Simulation summary

cubic Y2O3, V_O–F_O center, charge 0, spin 1/2, about C1 symmetry, nucleus: O with 4 Y at 2.21 to 2.29 Å, 4.4 Å from the atom with the most spin by DD-PBE0 on HSE06 geometries (remark: the sign means little, as η is near 1) -> quadrupole coupling eQVzz/h of ¹⁷O 1.10 MHz
hafnium oxide (HfO2) (space group Pca21), Ta_Hf–La_Hf center, charge +1, spin 1/2, about C1 symmetry, nucleus: O with 1 O at 2.07 Å, 2 Hf at 2.08 to 2.09 Å and 1 La at 2.31 Å, with the most spin by r2SCAN on HSE06 geometries (remark: a lower, rearranged state exists; the electron may be partly the host's own) -> quadrupole coupling eQVzz/h of ¹⁷O -7.92 MHz, net spin on the atom (in its Voronoi cell) 0.482 electrons
θ-Al2O3 (space group C2/m), Si on Al's site next to a vacancy of O, charge 0, spin 1/2, on the Al site with 4 O at a mean 1.77 Å and the O site with 3 Al at a mean 1.79 Å, about C1 symmetry, nucleus: O with 1 Si at 1.70 Å and 2 Al at 1.88 to 1.94 Å, 4.27 Å from the atom with the most spin by DD-PBE0 on HSE06 geometries (remark: the sign means little, as η is near 1) -> quadrupole coupling eQVzz/h of ¹⁷O -3.33 MHz
bixbyite In2O3, Se_O center, charge +1, spin 1/2, about C1 symmetry, nucleus: O with 4 In at 2.17 to 2.26 Å, 3.31 Å from the atom with the most spin by r2SCAN on HSE06 geometries (remark: this charge is never the stable one) -> quadrupole coupling eQVzz/h of ¹⁷O 2.20 MHz, net spin on the atom (in its Voronoi cell) 0.040 electrons